Formula	Case	Theory	Remark	¹¹⁵In C_Q [MHz]
amorphous InGaZnO₄ quenched at 3 K/ps	In atom (bonded to 6 O at 2.11 to 2.51 Å), sample 5, generated by quenching, no defect introduced	r²SCAN with semicore states	such values missed their lab check, which had only other elements; a learned potential made the glass	290